Computed values

With r2SCAN+rVV10//rev-vdW-DF2, we obtain for Ru(EtCp)(dmpd) adsorbed on Ru(0001) precovered with 7.5 NH per nm² (1.59 nm² cell, dmpd: 2,4-dimethylpentadienyl) (remark: the same calculation in rev-vdW-DF2 missed its lab check on clean surfaces; it binds differently on the clean surface) a coverage-induced change in adsorption energy from the clean surface (positive if weaker) of 0.82 eV.